Compound & Space group & System & experiment & Method & Result \\
\hline
rhombohedral TlBa2ReO6 & R-3 & - & - & DFT-r2SCAN & crystal density 7.46 g/cm3; energy relative to competing phases 32 meV atom⁻¹; atomization energy per atom 5.32 eV atom⁻¹ \\
triclinic Rb2MgZn2Si2H10 & P-1 & - & - & DFT-r2SCAN & crystal density 2.46 g/cm3; energy relative to competing phases 21 meV atom⁻¹; atomization energy per atom 2.45 eV atom⁻¹ \\
tetragonal EuUS2 & P4/nmm & - & - & DFT-r2SCAN & crystal density 7.96 g/cm3; energy relative to competing phases 42 meV atom⁻¹; atomization energy per atom 5.45 eV atom⁻¹; density of states at the Fermi level 0.32 per eV per atom \\
orthorhombic ScCo2In & Pmma & - & - & DFT-r2SCAN & crystal density 6.96 g/cm3; energy relative to competing phases 4 meV atom⁻¹; atomization energy per atom 4.25 eV atom⁻¹; density of states at the Fermi level 0.54 per eV per atom \\
monoclinic Cr4C3 & C2/m & - & - & DFT-PBEsol & crystal density 6.33 g/cm3; energy relative to competing phases 126 meV atom⁻¹; density of states at the Fermi level 0.83 per eV per atom \\
trigonal H6Si2C2O3 & P321 & - & - & r²SCAN+rVV10 & crystal density 1.36 g/cm3; energy relative to competing phases 33 meV atom⁻¹; atomization energy per atom 4.86 eV atom⁻¹ \\
cubic Mo3SeF24 & Fm-3m & - & - & r²SCAN+D3 & crystal density 2.73 g/cm3 \\
trigonal Tm2O2(CN2) & P-3m1 & - & - & r²SCAN+rVV10 & crystal density 7.43 g/cm3; energy relative to competing phases -63 meV atom⁻¹ \\
hexagonal Mo2Te3S & P63/mmc & - & - & r²SCAN+rVV10 & crystal density 6.99 g/cm3; energy relative to competing phases 17 meV atom⁻¹; atomization energy per atom 4.23 eV atom⁻¹ \\
triclinic Zn9In(CN2)10 & P1 & no spin & - & DFT-r2SCAN & crystal density 3.43 g/cm3; atomization energy per atom 4.80 eV atom⁻¹ \\
tetragonal Cs5Cd4As2Te2I3 & P4/mmm & - & - & r²SCAN+rVV10 & crystal density 5.26 g/cm3; energy relative to competing phases -8 meV atom⁻¹; atomization energy per atom 2.62 eV atom⁻¹ \\
La2WO6 & P212121 & - & - & r²SCAN+U & crystal density 6.92 g/cm3; energy relative to competing phases -44 meV atom⁻¹ \\
AgZn2AlTe4 & I-42m & - & - & r²SCAN+rVV10 & crystal density 5.52 g/cm3; energy relative to competing phases 5 meV atom⁻¹; atomization energy per atom 3.00 eV atom⁻¹ \\
orthorhombic TaO(AsO4) & Pca21 & - & - & DFT-r2SCAN & crystal density 5.29 g/cm3; energy relative to competing phases -56 meV atom⁻¹; atomization energy per atom 5.76 eV atom⁻¹ \\
orthorhombic Sr3SnO5 & Imma & - & - & DFT-r2SCAN & crystal density 5.39 g/cm3; energy relative to competing phases 39 meV atom⁻¹; atomization energy per atom 5.22 eV atom⁻¹ \\
tetragonal zircon BiVO4 & I41/amd & - & density = 6.25 g/cm³ (dreyerite, X-ray) & DFT-r2SCAN & crystal density 6.26 g/cm3; energy relative to competing phases -61 meV atom⁻¹; atomization energy per atom 5.17 eV atom⁻¹ \\